Simulation summary

We ran r²SCAN+rVV10 on La2YSe3 [P-3m1, #164] and found that its imaginary part of the dielectric constant due to interband transitions at 3 eV is 1.4 and its imaginary part of the dielectric constant due to interband transitions at 5 eV is 6.9.
We ran r2SCAN on NbNi2Ir [Pmmn] and found that its imaginary part of the dielectric constant due to interband transitions at 3 eV is 27 and its imaginary part of the dielectric constant due to interband transitions at 5 eV is 9.3.
We ran r2SCAN on Ti4SnGeN2 [P-6m2] and found that its imaginary part of the dielectric constant due to interband transitions at 3 eV is 12 and its imaginary part of the dielectric constant due to interband transitions at 5 eV is 9.3.
We ran r2SCAN on Ti2NiGa2 [P4/mbm, #127] and found that its imaginary part of the dielectric constant due to interband transitions at 0.5 eV is 33, its imaginary part of the dielectric constant due to interband transitions at 0.75 eV is 36, its imaginary part of the dielectric constant due to interband transitions at 1 eV is 36, its imaginary part of the dielectric constant due to interband transitions at 1.25 eV is 29, its imaginary part of the dielectric constant due to interband transitions at 1.5 eV is 27 and its imaginary part of the dielectric constant due to interband transitions at 2 eV is 28.
We ran r2SCAN on Ba2YB18 [P4/mmm] and found that its imaginary part of the dielectric constant due to interband transitions at 3 eV is 5.4 and its imaginary part of the dielectric constant due to interband transitions at 5 eV is 8.3.
We ran r²SCAN+rVV10 on LaPdSb [P63/mmc, #194] and found that its imaginary part of the dielectric constant due to interband transitions at 0.5 eV is 1.3, its imaginary part of the dielectric constant due to interband transitions at 0.75 eV is 1.2, its imaginary part of the dielectric constant due to interband transitions at 1 eV is 1.7, its imaginary part of the dielectric constant due to interband transitions at 1.25 eV is 25, its imaginary part of the dielectric constant due to interband transitions at 1.5 eV is 30 and its imaginary part of the dielectric constant due to interband transitions at 2 eV is 18.
When Mg2RhBi5 [Cmcm, #63] is calculated with r²SCAN+rVV10, the imaginary part of the dielectric constant due to interband transitions at 3 eV is 15 and the imaginary part of the dielectric constant due to interband transitions at 5 eV is 6.0.
We ran r2SCAN on Pd9BiSb2 [P4/mmm, #123] and found that its imaginary part of the dielectric constant due to interband transitions at 0.5 eV is 40, its imaginary part of the dielectric constant due to interband transitions at 0.75 eV is 24, its imaginary part of the dielectric constant due to interband transitions at 1 eV is 19, its imaginary part of the dielectric constant due to interband transitions at 1.25 eV is 17, its imaginary part of the dielectric constant due to interband transitions at 1.5 eV is 30 and its imaginary part of the dielectric constant due to interband transitions at 2 eV is 32.
When InSn4Te5 [R-3m, #166] is calculated with r²SCAN+rVV10, the imaginary part of the dielectric constant due to interband transitions at 3 eV is 17 and the imaginary part of the dielectric constant due to interband transitions at 5 eV is 2.6.
We ran r2SCAN on Y3Mg3PtSi2 [P-62m] and found that its imaginary part of the dielectric constant due to interband transitions at 0.5 eV is 27, its imaginary part of the dielectric constant due to interband transitions at 0.75 eV is 28, its imaginary part of the dielectric constant due to interband transitions at 1 eV is 28, its imaginary part of the dielectric constant due to interband transitions at 1.25 eV is 18, its imaginary part of the dielectric constant due to interband transitions at 1.5 eV is 19 and its imaginary part of the dielectric constant due to interband transitions at 2 eV is 19.
We ran r2SCAN on Y5Ni2Ge [I4/mcm] and found that its imaginary part of the dielectric constant due to interband transitions at 3 eV is 11 and its imaginary part of the dielectric constant due to interband transitions at 5 eV is 6.2.
When Y2Ag3In [Fmmm, #69] is calculated with r2SCAN, the imaginary part of the dielectric constant due to interband transitions at 3 eV is 7.0 and the imaginary part of the dielectric constant due to interband transitions at 5 eV is 6.4.
We ran r2SCAN on Mg3RhPt2 [P4/mmm, #123] and found that its imaginary part of the dielectric constant due to interband transitions at 0.5 eV is 67, its imaginary part of the dielectric constant due to interband transitions at 0.75 eV is 71, its imaginary part of the dielectric constant due to interband transitions at 1 eV is 46, its imaginary part of the dielectric constant due to interband transitions at 1.25 eV is 36, its imaginary part of the dielectric constant due to interband transitions at 1.5 eV is 29 and its imaginary part of the dielectric constant due to interband transitions at 2 eV is 14.
We ran r2SCAN on PrFe2Ge2 [I4/mmm] and found that its imaginary part of the dielectric constant due to interband transitions at 3 eV is 11 and its imaginary part of the dielectric constant due to interband transitions at 5 eV is 11.
When Ni3PdZn4 [R-3m, #166] is calculated with r2SCAN, the imaginary part of the dielectric constant due to interband transitions at 0.5 eV is 35, the imaginary part of the dielectric constant due to interband transitions at 0.75 eV is 21, the imaginary part of the dielectric constant due to interband transitions at 1 eV is 17, the imaginary part of the dielectric constant due to interband transitions at 1.25 eV is 17, the imaginary part of the dielectric constant due to interband transitions at 1.5 eV is 17 and the imaginary part of the dielectric constant due to interband transitions at 2 eV is 13.
When Hf3Pd2Si3 [Cmcm, #63] is calculated with r2SCAN, the imaginary part of the dielectric constant due to interband transitions at 3 eV is 14 and the imaginary part of the dielectric constant due to interband transitions at 5 eV is 9.7.
When YZnSi [I41md, #109] is calculated with r2SCAN, the imaginary part of the dielectric constant due to interband transitions at 3 eV is 12 and the imaginary part of the dielectric constant due to interband transitions at 5 eV is 11.
We ran r2SCAN on Sc4FePd3 [P4/mmm, #123] and found that its imaginary part of the dielectric constant due to interband transitions at 3 eV is 6.4 and its imaginary part of the dielectric constant due to interband transitions at 5 eV is 12.
We ran r2SCAN on Y3Ni2Ag [P4/mmm, #123] and found that its imaginary part of the dielectric constant due to interband transitions at 0.5 eV is 39, its imaginary part of the dielectric constant due to interband transitions at 0.75 eV is 21, its imaginary part of the dielectric constant due to interband transitions at 1 eV is 18, its imaginary part of the dielectric constant due to interband transitions at 1.25 eV is 15, its imaginary part of the dielectric constant due to interband transitions at 1.5 eV is 11 and its imaginary part of the dielectric constant due to interband transitions at 2 eV is 8.2.
We ran r2SCAN on LaScNi2Sn2 [P-3m1, #164] and found that its imaginary part of the dielectric constant due to interband transitions at 0.5 eV is 25, its imaginary part of the dielectric constant due to interband transitions at 0.75 eV is 26, its imaginary part of the dielectric constant due to interband transitions at 1 eV is 19, its imaginary part of the dielectric constant due to interband transitions at 1.25 eV is 13, its imaginary part of the dielectric constant due to interband transitions at 1.5 eV is 18 and its imaginary part of the dielectric constant due to interband transitions at 2 eV is 12.
When Y2Ni2Ga [Immm, #71] is calculated with r2SCAN, the imaginary part of the dielectric constant due to interband transitions at 0.5 eV is 56, the imaginary part of the dielectric constant due to interband transitions at 0.75 eV is 41, the imaginary part of the dielectric constant due to interband transitions at 1 eV is 31, the imaginary part of the dielectric constant due to interband transitions at 1.25 eV is 28, the imaginary part of the dielectric constant due to interband transitions at 1.5 eV is 21 and the imaginary part of the dielectric constant due to interband transitions at 2 eV is 18.
We ran r2SCAN on Zr2Cu3Zn4 [Fmmm, #69] and found that its imaginary part of the dielectric constant due to interband transitions at 0.5 eV is 70, its imaginary part of the dielectric constant due to interband transitions at 0.75 eV is 59, its imaginary part of the dielectric constant due to interband transitions at 1 eV is 50, its imaginary part of the dielectric constant due to interband transitions at 1.25 eV is 40, its imaginary part of the dielectric constant due to interband transitions at 1.5 eV is 36 and its imaginary part of the dielectric constant due to interband transitions at 2 eV is 27.
We ran r2SCAN on NiRhP [P4/nmm, #129] and found that its imaginary part of the dielectric constant due to interband transitions at 3 eV is 17 and its imaginary part of the dielectric constant due to interband transitions at 5 eV is 11.
We ran r2SCAN on PtAl8 [I4/mmm, #139] and found that its imaginary part of the dielectric constant due to interband transitions at 0.5 eV is 181, its imaginary part of the dielectric constant due to interband transitions at 0.75 eV is 91, its imaginary part of the dielectric constant due to interband transitions at 1 eV is 57, its imaginary part of the dielectric constant due to interband transitions at 1.25 eV is 49, its imaginary part of the dielectric constant due to interband transitions at 1.5 eV is 43 and its imaginary part of the dielectric constant due to interband transitions at 2 eV is 25.